DFT results

Q: What does r2SCAN+U give for a neutral Mn vacancy in rock-salt MnO in Fm-3m (Mn-rich)?
A: The defect formation energy is 2.66 eV.